First-principles data

ωB97M-V//ωB97X-D3(BJ) run on gaseous Ge(OMe)3, name: trimethoxogermanium (remark: not checked against measurements) finished: vertical IP = 8.31 eV, adiabatic IP = 7.09 eV, EA_v = 1.58 eV, adiabatic electron affinity (AEA) = 2.61 eV, vertical detachment energy (VDE) of the anion = 3.37 eV